Calculated properties

Crystal; System; Method; Result
two-atom system of uncharged B and Na in free space; positive sign corresponds to δ+ on Na, lowest electronic state obtained; scalar-relativistic r2SCAN; "dipole moment function μ(R) at R = 2 Å 5.11 D; dipole moment function μ(R) at R = 2.2 Å 5.56 D"
gaseous ZnEt(OSiMe3); name: ethyl(trimethylsiloxo)zinc; ωB97M-V without VV10//ωB97X-D3(BJ); total dipole moment 1.63 D
gaseous Al(CH3CH(CH2)CH3)2Cp; -; PBE0-D3(BJ); "permanent electric dipole moment 0.81 D; HOMO energy level -5.97 eV; calculated H-L gap 5.65 eV; zero-point energy, E_ZPE 856.6 kJ mol⁻¹; absolute entropy at 298 K and standard pressure 560 J/(mol K)"
two-atom system of uncharged Sr and Tc in free space; positive sign corresponds to δ+ on Tc, lowest electronic state obtained; scalar-relativistic r2SCAN; "dipole moment function μ(R) at R = 0.3 Å -2.12 D; dipole moment function μ(R) at R = 0.35 Å 2.89 D; dipole moment function μ(R) at R = 0.4 Å 4.55 D; dipole moment function μ(R) at R = 0.45 Å 0.97 D; dipole moment function μ(R) at R = 0.5 Å 0.94 D; dipole moment function μ(R) at R = 0.6 Å 0.52 D"
gaseous PCl2(OEt); -; PBE0-D3(BJ); "permanent dipole moment 2.35 D; HOMO energy level -7.92 eV; calculated H-L gap 7.04 eV; E_ZPVE 196.5 kJ mol⁻¹; S°_298 376 J/(mol K); calculated harmonic wavenumber of the strongest IR absorption band 1084 cm⁻¹"
gaseous BiMe2Ph; -; PBE0-D3(BJ); "permanent dipole moment 0.21 D; HOMO energy level -6.72 eV; calculated H-L gap 6.17 eV; E_ZPVE 425.3 kJ mol⁻¹; S°_298 445 J/(mol K); calculated harmonic wavenumber of the strongest IR absorption band 751 cm⁻¹"
gaseous TeHBr; -; PBE0-D3(BJ); "permanent dipole moment 1.44 D; HOMO energy level -6.58 eV; calculated H-L gap 3.84 eV; E_ZPVE 18.2 kJ mol⁻¹; S°_298 284 J/(mol K); calculated harmonic wavenumber of the strongest IR absorption band 2141 cm⁻¹"
gaseous Zr(C8H9)(C7H7) (C8H9 has SMILES C=CCc1ccc[cH-]1, C7H7 has SMILES C1=CC=C[CH-]C=C1); from the crystal with space group P21/c, 4 formula units per primitive cell, an ordered model of a disordered crystal; rev-vdW-DF2; "total dipole moment 2.03 D; mean distance between bonded zirconium and carbon atoms 2.415 Å"
two-atom system of uncharged C and Cd in free space; positive sign corresponds to δ+ on Cd, lowest electronic state obtained; scalar-relativistic r2SCAN; "dipole moment function μ(R) at R = 0.15 Å -0.60 D; dipole moment function μ(R) at R = 0.2 Å -1.26 D; dipole moment function μ(R) at R = 0.25 Å -1.07 D; dipole moment function μ(R) at R = 0.3 Å 0.73 D; dipole moment function μ(R) at R = 0.35 Å 0.37 D; dipole moment function μ(R) at R = 0.4 Å -0.23 D"
gaseous Ga(vinyl)3; name: trivinylgallium; ωB97M-V without VV10//ωB97X-D3(BJ); total dipole moment 0.01 D
gaseous ScCl3(OH2); name: aquatrichloroscandium; ωB97M-V without VV10//ωB97X-D3(BJ); total dipole moment 5.22 D
gaseous Cu(NH2); name: amidocopper; ωB97M-V without VV10//ωB97X-D3(BJ); total dipole moment 3.16 D
two-atom system of uncharged Rb and Y in free space; positive sign corresponds to δ+ on Y, lowest electronic state obtained; scalar-relativistic r2SCAN; "dipole moment function μ(R) at R = 1.3 Å -0.22 D; dipole moment function μ(R) at R = 1.4 Å -0.11 D; dipole moment function μ(R) at R = 1.5 Å -0.19 D; dipole moment function μ(R) at R = 1.6 Å -0.84 D; dipole moment function μ(R) at R = 1.8 Å -1.65 D; dipole moment function μ(R) at R = 2 Å -2.76 D"
two-atom system of uncharged Zr and Ta in free space; positive sign corresponds to δ+ on Ta, lowest electronic state obtained; scalar-relativistic r2SCAN; "dipole moment function μ(R) at R = 0.35 Å -1.45 D; dipole moment function μ(R) at R = 0.4 Å 0.29 D; dipole moment function μ(R) at R = 0.45 Å -1.53 D; dipole moment function μ(R) at R = 0.5 Å -0.44 D; dipole moment function μ(R) at R = 0.6 Å 0.75 D; dipole moment function μ(R) at R = 0.7 Å 0.69 D"
gaseous NEt3; name: triethylamine; ωB97M-V without VV10//ωB97X-D3(BJ); "total dipole moment 0.57 D; mean static electronic polarizability ⟨α⟩ 12.9 Å³"
two-atom system of uncharged P and Xe in free space; positive sign corresponds to δ+ on Xe, lowest electronic state obtained; scalar-relativistic r2SCAN; "dipole moment function μ(R) at R = 0.25 Å 5.18 D; dipole moment function μ(R) at R = 0.3 Å 0.81 D; dipole moment function μ(R) at R = 0.35 Å -4.17 D; dipole moment function μ(R) at R = 0.4 Å -2.87 D; dipole moment function μ(R) at R = 0.45 Å -2.36 D; dipole moment function μ(R) at R = 0.5 Å -2.70 D"